rev-vdW-DF2//r2SCAN+rVV10 gives B2H6 on α-cristobalite SiO2 (101) with 4.9 CH3 groups bonded to Si per square nanometre (molecular adsorption, coverage 0.61 nm⁻²) (remark: not checked against measurements) an adsorption energy E_ads (negative = exothermic) of -0.21 eV.
r²SCAN predicts that a Zn atom (neighbours O at 1.99, 1.99, 1.99 and 2.00 Å; nearest metal Zn at 2.81 Å; 4.59 Å from the defect) at an O vacancy (charge +1; the missing O was bonded to 1 In, 1 Ga and 2 Zn; nearest metals Ga at 1.9 Å, Zn at 2.3 Å, In at 2.4 Å, Zn at 2.4 Å and In at 3.6 Å) in InGaZnO4 (amorphous) (remark: not checked against measurements; a learned potential made the glass; it may ionize in a larger cell; the isotropic part lacks core polarization; this form is never the stable one in HSE06) has an A_iso(⁶⁷Zn) of 20.3 MHz, a smallest-magnitude ⁶⁷Zn A-tensor principal component of 19.5 MHz, a principal ⁶⁷Zn hyperfine coupling constant of intermediate magnitude of 19.7 MHz and a largest-magnitude ⁶⁷Zn A-tensor principal component of 21.7 MHz.
rev-vdW-DF2 on r2SCAN+rVV10 geometries gives the reaction Si-O + HF → Si-F + H-O of one molecule with one Si-O bond in SiOₓ glass (x = 1.5, simulated as Si44O66) (for a single 1.66 Å bond selected for its low transition-state energy, attacked Si coordinated by 3 O and 1 Si, leaving O by 2 Si, Si–O–Si angle 121°) (remark: not checked against measurements; the glass is a bond-switching model) an E(pre-reaction complex) − E(empty glass) − E(free molecule) of -0.44 eV.
r²SCAN predicts that yttrium–gadolinium co-doped tetragonal Hf0.5Zr0.5O2 (P42/nmc), on 3.12% and 3.12% of cation sites respectively, with 1.56% of O sites vacant as compensation (fully relaxed, single Hf15Zr15YGdO63 SQS) (remark: not checked against measurements; 4f levels left out) has a theoretical bandgap energy (counting any defect levels) of 4.68 eV.
r2SCAN with HSE06 band edges gives B(Si) in β-Si3N4 (remark: such peaks were too low in GaN; this method missed its lab check on levels) a free-to-bound emission peak (radiative electron capture, initial q = 0) of 3.93 eV.
r2SCAN+rVV10 gives the reaction Ga (adatom) + Si (top layer) → Ga (top layer) + Si (adatom) (incorporation of an adatom) on clean Si(001)-(2×1) under +3.0% biaxial strain (surface cell area 2.51 nm²) (remark: not checked against measurements; a bare dimer is flat rather than buckled in some state; includes a rearrangement of the surface; on this stretched face a flat dimer may be lower) an E_inc (negative = favorable) of -0.08 eV.
RPBE ΔSCF on r2SCAN+rVV10 geometries gives a Si atom (in SiH; bonded to H, and to 3 Ru of the surface) of reacted SiH3 (split into SiH (on Ru) and 2 × H (on Ru)) on bare Ru(0001) (coverage 0.99 per nm²) (remark: its lab check passed, but had no case like this; other products may be lower) a Si 2p3/2 core-level binding energy (CLBE, Fermi-level reference, aligned to one measured peak) of 98.90 eV.
r2SCAN-D4//ωB97X-D3(BJ) gives the gas-phase electron-impact dissociative ionization La(NH2)2 + e⁻ → NH2⁺ + La(NH2) + 2e⁻ (remark: not checked against measurements) a thermodynamic threshold (T = 0 K) of 14.80 eV.
r2SCAN + a Boltzmann size-effect model gives Ni2ZrSi2 (I4/mmm) ((111) single crystal, in-plane transport perpendicular to [1-10], fully diffuse surface scattering (p = 0)) (remark: not checked against measurements; its bulk resistivity comes from a calculation that missed its lab check) a 295 K resistivity of a square nanowire, 5 nm × 5 nm cross-section of 22.6 micro-ohm cm, a 295 K resistivity of a square nanowire, 10 nm × 10 nm cross-section of 15.7 micro-ohm cm and a 295 K resistivity of a square nanowire, 20 nm × 20 nm cross-section of 12.3 micro-ohm cm.
r2SCAN+rVV10 gives a freestanding (0001)-oriented film of wurtzite GaN (P63mc, 2 cation layers thick) (2×2 cell (35 Å²), adsorbed ion pairs at 3 per cell, F⁻ on the positive face, H⁺ on the negative face) (remark: not checked against measurements; sensitive to the arrangement of H; the k-mesh can miss a band edge) an ionisation energy EI on the P+ side of 7.17 eV, an IE of the P⁻ face of 4.24 eV, an electron affinity (positive polarization face) of 4.71 eV, an electron affinity (negative polarization face) of 1.79 eV and a theoretical bandgap energy (counting any surface states) of 2.45 eV.
HSE06 on r2SCAN geometries predicts that interstitial H (charge 0; as H on metal; nearest metals Zn at 1.7 Å, Zn at 1.7 Å, Zn at 2.6 Å, Zn at 2.8 Å and Zn at 3.1 Å) in amorphous multicomponent oxide with In, Ga and Zn cations in a mole ratio of 2:1:3 (remark: not checked against measurements; a learned potential made the glass; this form is never the stable one in HSE06) has a standard deviation σ of the entire In, Ga and H hyperfine pattern in ESR of 10.7 mT, a standard deviation of the full EPR spectrum due to In, Ga and H hyperfine splittings excluding the largest-contributing nucleus of 4.5 mT and a spin PR (fraction of the ~160-atom supercell) of 0.062.
r2SCAN + a Boltzmann size-effect model gives Al3Zr4 (P6/mmm) ((11-20) surface orientation, [0001] transport direction, no grain boundaries, purely diffuse surface scattering) (remark: not checked against measurements; its bulk resistivity comes from a calculation that missed its lab check) a 295 K resistivity of a square nanowire, 5 nm × 5 nm cross-section of 20.8 micro-ohm cm, a 295 K resistivity of a square nanowire, 10 nm × 10 nm cross-section of 18.0 micro-ohm cm and a 295 K resistivity of a square nanowire, 20 nm × 20 nm cross-section of 16.4 micro-ohm cm.
r2SCAN on r2SCAN+rVV10 geometries gives a surface Si atom (bonded to 4 Ni and Si, and to O of the adsorbate; level with the adsorbate-free surface's top heavy atom) beside reacted MoOCl4 (split into Cl3MoO (on Ni and Si) and Cl (on Si)) on bare Pnma-NiSi(010) (shortest cell edge along b) (adsorbed at a surface density of 0.89 × 10¹⁴ per cm²) (remark: the thin slab distorts; the surface is metastable, as it has a lower form; other products may be lower) an initial-state Bader charge of Si (no core hole) of 1.02 e and an atoms-in-molecules (AIM) charge on Si with the core vacancy present and its charge counted of 0.38 e.
LDA on r2SCAN+rVV10 geometries gives a free-standing HfO2 slab (parent phase: polar orthorhombic Pca21, orientation: (011), cation layers: 8) (P ∥ c, NH2⁻(ads) on the P+ face and H⁺(ads) on the P− face, 1 of each per 37 Å² cell) (remark: not checked against measurements) a γ_surf (mean of both faces, relative to the crystal and free NH3 at 0 K) of 1.44 J/m2, a relative energy (references: bulk monoclinic P21/c and free NH3, 0 K) of 465.9 meV per cation and a parent-crystal ΔE vs. bulk monoclinic (P21/c) of 48.6 meV per cation.
HSE06 gives orthorhombic Pca21 HfO2 in which La atoms clustered next to one another take 12.5% of the metal sites and 3.12% of the O atoms are removed to balance the charge (stress-free Hf28La4O62 cell, monodomain, 1 = long axis, 3 = polarization direction with fluorite as the nonpolar reference) (remark: not checked against measurements; the polar phase is strongly distorted; uncertain, as one strain is very soft) a 31 component of the piezoelectric strain tensor d of -1.1 pm/V, a 32 component of the piezoelectric strain tensor d of -2.2 pm/V, a 15 component of the piezoelectric strain tensor d of 5.5 pm/V and a 24 component of the piezoelectric strain tensor d of 17.7 pm/V.
optB88-vdW//rev-vdW-DF2 predicts that SiCl2CH3 on δ-Ni2Si(100), Ni-terminated, in the b < a < c axis setting (remark: the same calculation in rev-vdW-DF2 missed its lab check) has a ΔEf [CH4(g)/SiH4(g)/HCl(g)/H2(g) reference] of -3.03 eV.